DFT results

| formula | symmetry | system | theory | remark | result |
|---|---|---|---|---|---|
| the gas-phase ion-pair formation e⁻ + Rh(hfac)(C2H4) → Rh(hfac)⁻ + C2H4⁺ + e⁻ | - | hfac: hexafluoroacetylacetonato | PBE0-D3(BJ)//ωB97X-D3(BJ) | not checked against measurements | thermochemical threshold at 0 K 10.34 eV |
| gaseous MoOBr4 | - | name: tetrabromooxomolybdenum | ωB97M-V//ωB97X-D3(BJ) | - | energy change of the cation on relaxation from the neutral geometry (with rearrangement) -0.86 eV; ΔE for anion relaxation from the neutral equilibrium structure -0.22 eV |
| trilayer with MoS2 as the bottom and middle layers, WS2 as the top layer and AbA CaC AcA stacking order | - | stacking listed bottom to top, anions in uppercase, layers strained to a common in-plane lattice constant | LDA | not checked against measurements | lattice const. 3.124 Å; dipole potential step (upper vacuum relative to lower vacuum) 124.6 mV; out-of-plane polarization P_2D (positive upward) 1.103 pC/m |
| gaseous SiCl2(OSiMe3) | - | name: dichloro(trimethylsiloxo)silicon | ωB97M-V without VV10//ωB97X-D3(BJ) | - | permanent electric dipole moment 2.05 D |
| hydrogen-terminated Al0.25Ga0.75N(000-1) surface | - | reaction Mg(C5H5)2(g) + H* → MgC5H5* + C5H6(g) (exchange with a surface group; the molecule's C atom bonds to the surface group's H atom, and the rest of the molecule stays on the surface) at a surface N atom, 75% H coverage of the top-layer atoms, lateral cell area 1.04 nm² | ωB97M-V//r2SCAN+rVV10 | not checked against measurements; includes a rearrangement after desorption; one random arrangement of the alloy | desorption energy of the gas-phase product -0.28 eV |
| CoCp(CO)2 adsorbed on bare C54-TiSi2(001) | - | undissociated, 0.64 molecules/nm² | r2SCAN+rVV10 | the thin slab distorts; the surface is metastable, as it has a lower form; at best metastable, as a reacted form is lower in r2SCAN+rVV10; a bond of the surface opens | substrate deformation energy E_def,sub 0.47 eV; molecular deformation energy on adsorption 5.35 eV; interaction energy between the distorted adsorbate and distorted surface -9.11 eV; nonlocal correlation contribution to the adsorption energy (dispersion) -0.68 eV |
| pair of neutral Fe and Ta atoms in vacuum | - | b = 0 trajectory on the lowest electronic state found, as a function of relative translational energy | scalar-relativistic MP2 | not checked against measurements | r_min at 300 eV 0.836 Å |
| In2O3 in the amorphous state | - | O atom (neighbours In at 2.08 Å (which has 5 O), In at 2.12 Å (6 O), In at 2.14 Å (6 O)), quenched structure 2, no defects, broadening of 1 eV, energy axis shifted so the ZnO peak matches experiment | r2SCAN with half a core hole | not checked against measurements; a learned potential made the glass | oxygen K-edge photoabsorption cross section at peak 1 of 4 1.00 Mb; maximum cross-section σ_max of O K-edge absorption peak 2 of 4 0.95 Mb; O K-edge XAS peak height (absolute cross section, 3rd of 4 peaks) 0.73 Mb; O K-edge absorption cross section at the 4th of 4 peaks 0.38 Mb |
| slab model of the tetragonal Hf0.5Zr0.5O2 (101) surface (P42/nmc, free-standing, 6 cation layers) | - | indexed on a 3.6 × 3.6 × 5.2 Å cell, Hf and Zr in alternate planes, bare, doped with 1 Si for Hf per 45 Å² cell, dopants in the second cation layer | r2SCAN on r2SCAN+rVV10 geometries | the same calculation in r2SCAN+rVV10 missed its lab check | segregation energy relative to the film center (negative = favorable) -0.086 eV per Si |
| amorphous Al2O3 with 7.2 OH per nm² | - | reaction [C6H13S]* + Mo(CO)6 → [C6H13S]Mo(CO)5* + CO at a full inhibitor layer of hexanethiol (bound by HexSH + OH* → C6H13S* + H2O; 4.5 per nm²), 1.11 nm² cell | rev-vdW-DF2//r2SCAN+rVV10 | not checked against measurements; one patch of a glass that a learned potential made; the slab has a lower form | reaction energy from the separated reactants to the adsorbed products 1.43 eV; reaction energy to the fully separated products, referenced to the separated reactants 1.44 eV |
| one CO molecule on free-standing monolayer h-BN with a triangular nine-atom hole (six B and three N) whose 9 rim atoms each carry one H | - | in its well within the opening | r2SCAN+rVV10 | - | center-of-mass distance from the midplane of the sheet 1.93 Å; lateral COM distance from the defect centre 1.68 Å; angle between the line from the molecule's O to its C and the normal that points away from the sheet 137 degrees; Bader charge q of the molecule -0.01 e; shortest contact distance d_min from C in the molecule to N in the sheet 3.12 Å; shortest contact distance d_min from C in the molecule to H in the sheet 2.87 Å |
| pair of neutral Cl and Y atoms in vacuum | - | interaction energy as a fraction of the bare internuclear repulsion, lowest state identified | scalar-relativistic r2SCAN | not checked against measurements | screening function Φ(R = 1.1 Å) 0.00953; screening function Φ(R = 1.2 Å) 0.00697; screening function Φ(R = 1.3 Å) 0.00506; screening function Φ(R = 1.4 Å) 0.00348; screening function Φ(R = 1.5 Å) 0.00226; screening function Φ(R = 1.6 Å) 0.00131 |
| Ru_2 on clean monoclinic ZrO2(-111) | - | lowest-energy structure found, unreacted with the surface | r2SCAN+rVV10 | this method missed its lab check; rests on an intact structure that is metastable against reacting with the surface | per-atom dissociation energy of the supported cluster into isolated adatoms 0.78 eV; adatom detachment energy (one atom, final state an isolated adatom) 1.56 eV |
| gas-phase reaction GeMe3(nPr) → GeMe3 + nPr | - | - | a collision-limit estimate on CCSD(T)//PBE0-D3(BJ) | not checked against measurements | maximum possible log10 k∞ at 200 °C, k∞ in s⁻¹ -16.4; maximum possible log10 k∞ at 300 °C, k∞ in s⁻¹ -10.1; maximum possible log10 k∞ at 400 °C, k∞ in s⁻¹ -5.6 |
| monoclinic Ga2O3 | - | lithium–hydrogen complex (Li_Ga–H_i), lowest-energy configuration for each charge state | r2SCAN | not checked against measurements | relaxation volume ΔV_rel of the 0 charge state 2.5 Å³ |
| wurtzite GaN | P63mc | Rh on Ga's site, with the pure elements as reservoirs | HSE06 | a hybrid suits this metal reservoir poorly; not checked against measurements | E_form (E_F at midgap) 4.56 eV; preferred defect charge q with the electron chemical potential at mid-gap 0.00 e; formation energy (charge +2, Fermi level at VBM) 2.23 eV; formation energy (charge +1, Fermi level at VBM) 3.11 eV; formation energy (charge 0, Fermi level at VBM) 4.56 eV; formation energy (charge -1, Fermi level at VBM) 6.57 eV |